First-principles data

non-polar orthorhombic (Pbcn) HfO2 with Ce on 6.25% of the cation sites, clamped to the polar phase's (001) plane at -2% biaxial strain, in its own lowest orientation, one quasi-random Hf30Ce2O64 cell
functional: LDA
remark: not checked against measurements
relative energy with respect to the ferroelectric Pca2_1 film: 85.5 meV per formula unit

(100)-oriented freestanding β-Ga₂O₃ (C2/m) film 6 cation layers thick, indexed on a 12.2 × 3.0 × 5.8 Å cell, 2×1 cell, with 4 HF taken up on each face per 35 Å² cell
functional: LDA on r²SCAN+rVV10 geometries
remark: not checked against measurements
surface energy σ (mean of both faces, relative to the crystal and free HF at 0 K): -1.19 J m⁻²
energy relative to the bulk β (C2/m) phase and free HF at 0 K: -218.3 meV per cation
energy of adsorption on the initially bare film, per HF (negative when energetically favoured): -1.082 eV

wurtzite ZnO [P63mc], Si on Zn's site next to a vacancy of Zn, charge +1, spin 1/2, about C1 symmetry, nucleus: Zn with 4 O at 1.94 to 2.00 Å, 2.0 Å from the atom with the most spin, the lower in isotropic coupling's size of 2 such
functional: r²SCAN on HSE06 geometries
remark: the isotropic part lacks core polarization
⁶⁷Zn Fermi contact parameter a: -18.0 MHz
axial component (A∥ − A_iso)/2 of the ⁶⁷Zn hyperfine tensor: -1.88 MHz

monoclinic HfO2(001) on amorphous SiO2, Hf atom (bonded to 6 O at 2.10 to 2.52 Å and 1 Hf at 3.81 Å; 1.9 Å from the defect's centre; 1.4 Å into the monoclinic HfO2 from the interface) at an O vacancy (charge -1; spin moment 1 μB; 1.5 Å into the monoclinic HfO2 from the interface) in a stack
functional: r²SCAN ΔSCF on HSE06 geometries
remark: atoms' shifts narrowly missed their lab check; one small model of the interface; the mean of any spin-split line; the frozen core made Hf's shifts 21% too large in test molecules
ΔBE (Hf 4f, same atom, with defect minus without): -2.11 eV

amorphous In-Ga-Zn oxide (In:Ga:Zn = 4:1:1), O atom (neighbours In at 2.12 Å (which has 5 O), In at 2.15 Å (5 O), In at 2.17 Å (5 O), In at 2.20 Å (5 O)), defect-free, quenched sample 1, 1 eV broadening, energy scale calibrated to ZnO's measured peak
functional: r²SCAN with a full core hole
remark: such values missed their lab check; a learned potential made the glass
E_onset (O K-edge, σ = 0.25 Mb): 531.80 eV
O K-edge absorption centroid position in the 528–548 eV window: 538.52 eV
position of the 1st of 3 absorption peaks at the O K edge: 533.5 eV
O K-edge photoabsorption peak location (no. 2 of 3): 539.8 eV
energy of the 3rd of 3 peaks in the O K-edge XAS spectrum: 547.0 eV

slab model of the monoclinic ZrO₂ (1̄01) surface (P21/c, free-standing, 8 cation layers), with 1 × (O replaced by NH) on each face per 35 Å² cell
functional: r²SCAN+rVV10
remark: not checked against measurements; sensitive to the arrangement of H; the k-mesh can miss a band edge
electron affinity from the bulk CBM, averaged over both surfaces: 2.18 eV

clean (101̄0) surface of GaN, reaction Hf(NMe2)4 → Hf(NMe2)3* + NMe2* (dissociative adsorption), 0.99 nm² cell
functional: HSE06-D3(BJ)//r²SCAN+rVV10
remark: r2SCAN+rVV10 missed its lab check on barriers; a higher saddle may lie on the way; crowded by its periodic images; other bonds change too
Ea from the adsorbed state: 0.55 eV
ETS relative to separated reactants: -4.45 eV
reverse reaction barrier: 0.10 eV

amorphous indium gallium zinc oxide with an atomic ratio of In:Ga:Zn = 2:1:1, O atom (neighbours Ga at 1.91 Å (which has 5 O), Zn at 1.97 Å (4 O), In at 2.17 Å (6 O), Zn at 2.34 Å (5 O); 2.36 Å from the defect) at interstitial H (charge 0; as H on metal; nearest metals Ga at 1.9 Å, Zn at 2.6 Å, Ga at 2.7 Å, Ga at 2.8 Å and In at 2.9 Å)
functional: LAK on r²SCAN geometries
remark: a learned potential made the glass; this form is never the stable one in HSE06
s-like net spin within the atom's PAW radius: 0.004 electrons
p spin population ρp inside the atom's PAW sphere: 0.157 electrons

initially unpassivated copper (111) surface with oxygen adsorbed to an areal density of 18.2 atoms/nm², reaction O(g) → O(surface), 0.66 nm² cell
functional: r²SCAN+rVV10
remark: this method missed its lab check; a rebuilt layer, which a real surface needn't reach; r2SCAN+rVV10's magnetism here may be an artefact
mean energy of reaction for building up this coverage from zero: -4.38 eV

perovskite CaTiO₃ with 6 Ti replaced by Hf in a supercell of 8 formula units, one quasi-random cell, stress-free, space group P1
functional: r²SCAN+rVV10
remark: not checked against measurements
average bond length dav of Ca: 2.445 Å
d_min of Ca bonds: 2.294 Å
Ca effective coordination number: 6.7
maximum displacement d_max of Ca from its ideal site: 0.34 Å
average bond length dav of Hf: 2.072 Å
d_min of Hf bonds: 2.053 Å

β-phase Si₃N₄(0001) with surface group densities of 6.0 nm⁻² (NH₂) and 6.0 nm⁻² (NH), reaction N-H* + N-Hf(NH2)3* → (N)2Hf(NH2)2* + NH3 (condensation; following N-H* + HfCl4 → N-HfCl3* + HCl and then N-HfCl3* + NH3 → N-HfCl2(NH2)* + HCl and then N-HfCl2(NH2)* + NH3 → N-HfCl(NH2)2* + HCl and then N-HfCl(NH2)2* + NH3 → N-Hf(NH2)3* + HCl; the grafted Hf is bonded to one N and two NH2 of the surface), 1.50 nm² cell
functional: HSE06-D3(BJ)//r²SCAN+rVV10
remark: not checked against measurements
activation energy: 0.32 eV
Eb,rev referenced to the adsorbed products: 0.69 eV
overall reaction barrier, maximum energy rise from any state to a subsequent state, including product desorption: 0.35 eV

C54-TiSi₂, indium atom occupying a titanium lattice site (In_Ti)
functional: r²SCAN
remark: not checked against measurements
relaxation volume ΔV_rel: 10.6 Å^3
slope of the defect formation energy versus biaxial strain in the (001) plane (tensile positive): -130 meV/%
strain derivative of the defect formation energy under uniaxial tension along [100]: -24 meV/%

gas-phase reaction Ru(C6H6)(chd) → Ru(C6H6) + chd, chd: 1,3-cyclohexadiene
functional: a collision-limit estimate on ωB97M(2)//PBE0-D3(BJ)
remark: not checked against measurements; far from the other functionals
upper-limit estimate of log10(k∞ / s⁻¹) at T = 200 °C: -23.7
upper-limit estimate of log10(k∞ / s⁻¹) at T = 300 °C: -16.0
upper-limit estimate of log10(k∞ / s⁻¹) at T = 400 °C: -10.7

Mo(110)-(2×1) with 0.5 ML of O in threefold hollow sites, C atom (bonded to 2 H and 2 C) of intact adsorbed EtCOOH, coverage 0.89 per nm²
functional: PBEsol ΔSCF on r²SCAN+rVV10 geometries
remark: its lab check passed, but had no case like this
C 1s XPS peak position on a Fermi-referenced binding-energy scale calibrated with one measured line: 285.75 eV

extra Co atom in hydrogenated amorphous silicon carbide (SiC:H) with 42% H, charge -1, Fermi level at mid-gap, mean over cells' lowest sites
functional: DD-PBE0 on r²SCAN geometries
remark: not checked against measurements; the glass is a bond-switching model; the glass settled further in some cells
solution energy referenced to the isolated Co atom: -1.26 eV

La,Ta-codoped polar orthorhombic HfO₂ (Pca2₁) with 3.12% La and 3.12% Ta on the cation sites, stress-free, one quasi-random Hf30LaTaO64 cell, single domain, axis 1 the long one and 3 along the polarization as counted from fluorite
functional: HSE06
remark: not checked against measurements
elastic constant C44: 97 GPa
elastic constant C55: 86 GPa
elastic constant C66: 130 GPa

reaction 3 Ir(C2H4)2Cp(g) + 5/2 Si2H6(g) → Ir3Si5(s) + 3 CpH(g) + 6 C2H4(g) + 6 H2(g)
functional: RPBE//rev-vdW-DF2
remark: this method missed its lab check, putting depositions too far uphill
ΔE_elec of reaction: -6.13 eV
ΔG_rxn (200 °C, each gas at 1 bar): -12.30 eV
ΔG_rxn (300 °C, each gas at 1 bar): -13.50 eV
ΔG_rxn (400 °C, each gas at 1 bar): -14.69 eV

O vacancy near the interface of a HfO₂ and SiO₂ bilayer on Si(001), HfO₂ outermost, 2.6 Å into the amorphous SiO2 from interface 1, the upper (001) face of Si against SiO2, total charge 0, reaction: among the atoms of Si-Si + HF, a step that breaks F-H and forms Hf-O, O-Hf, Si-H and Si-F
functional: r²SCAN
remark: one path at one site in one model; the reactants have a lower arrangement; not checked against measurements
EIS − E(site⁰) − E(HF, gas): 0.22 eV

amorphous In-Ga-Zn oxide (In:Ga:Zn = 2:3:1), O atom (bonded to 2 In, 1 Ga and 1 Zn at 1.87 to 2.31 Å), defect-free, quenched sample 1
functional: r²SCAN
remark: such values missed their lab check; a learned potential made the glass
¹⁷O C_Q: 3.25 MHz
electric field gradient asymmetry parameter: 0.24

(2×1)-reconstructed Si(100) carrying one F on every dimer atom, etch step (*Si)2SiF2 + H(g) → (*Si)SiHF2 + *Si• (H• breaking the Si-Si back bond; once the site has reacted with 1 F2), 1.18 nm² cell
functional: r²SCAN+rVV10
d_Si-H (new bond, product): 1.48 Å

NF₃ adsorbed on the hydrogen-terminated Si₀.₅Ge₀.₅(100) surface with a (2×1) dimer reconstruction and a single H on each dimer atom, coverage 0.82 per nm², intact
functional: r²SCAN+rVV10
remark: one random arrangement of the alloy; at best metastable, as a reacted form is lower in r2SCAN+rVV10
distortion energy of the surface on adsorption: 0.00 eV
adsorbate distortion energy: 0.00 eV
interaction energy of adsorbate and substrate frozen in their adsorbed geometries: -0.18 eV
nonlocal correlation contribution to the adsorption energy (dispersion): -0.14 eV
adsorption-induced change in zero-point energy: 0.01 eV
maximum harmonic frequency of the adsorbate: 1037 cm^-1

wurtzite-phase AlN, (0001) film at +2% biaxial strain
functional: GGA-PBEsol
remark: the same calculation in HSE06 missed its lab check
computed band-gap energy: 3.70 eV

an isolated pair of neutral He and O atoms, lowest electronic state found, spin-unrestricted
functional: scalar-relativistic r²SCAN
spin-squared expectation value ⟨S²⟩ at 0.25 Å: 0.00
spin-squared expectation value ⟨S²⟩ at 0.3 Å: 0.00
spin-squared expectation value ⟨S²⟩ at 0.35 Å: 0.00
spin-squared expectation value ⟨S²⟩ at 0.4 Å: 0.00
spin-squared expectation value ⟨S²⟩ at 0.45 Å: 0.00
spin-squared expectation value ⟨S²⟩ at 0.5 Å: 0.00

GaP, molybdenum atom occupying a gallium lattice site (Mo_Ga), charge +1, 2 unpaired electrons, no free-carrier scattering, 1e20 defects/cm³, 300 K, relaxation-time approximation
functional: r²SCAN + T-matrix and Boltzmann transport
remark: this method missed its lab check on dopants that give free carriers; the defect's scattering is probably a little low; leaves out scattering by the defect's spin or reorientation
ν at 50% cumulative κL: 1.8 THz
mean free path below which phonons carry 50% of the heat: 630 nm